crystalline Rh$_3$Pb on an amorphous HfO$_2$ substrate by r2SCAN with HSE06 band edges (remark: a learned potential made the glass; doubtful) → Schottky barrier height for holes 3.281 eV
Mo$_2$B deposited on InAlP$_2$(001) by r2SCAN with HSE06 band edges (remark: this method failed its lab check) → Schottky barrier height for electrons 0.95 eV, Schottky barrier height for holes 1.28 eV
MnO$_2$(100) [P4$_2$/mnm] on a Cu$_2$HgSiTe$_4$(110) [I$\bar{4}$2m] substrate by r2SCAN+rVV10 → work of interfacial separation 0.72 J/m^2, smallest cross-interface atomic separation 1.83 Å, interface dipole Δ 1.92 eV
BaB$_2$O$_4$(11$\bar{2}$0) [R3c] on a Bi$_2$Te$_2$S(0001) [R$\bar{3}$m] substrate by r2SCAN+rVV10 → work of interfacial separation 0.33 J/m^2, smallest cross-interface atomic separation 2.64 Å, interface dipole Δ -0.56 eV
film of VNi$_3$(112) [I4/mmm] on KN$_3$(101) [I4/mcm] by r2SCAN+rVV10 with HSE06 band edges (remark: this method failed a lab check: a barrier's change between two metals on one substrate) → Schottky barrier height for electrons 3.10 eV, Schottky barrier height for holes 2.42 eV
largely disordered BePt on amorphous ZrO2 with 7 O/nm² between them by DFT-r2SCAN (remark: a learned potential made the glass; this method failed its lab check) → WF_eff 4.623 eV
crystalline TiN on an amorphous ZrO$_2$ substrate, with 2 O/nm² at the interface by DFT-r2SCAN (remark: a learned potential made the glass; this method failed its lab check) → WF_eff 4.103 eV
CaPb$_3$ deposited on Si(001) by DFT-r2SCAN → γ$_{int}$ 0.68 J/m^2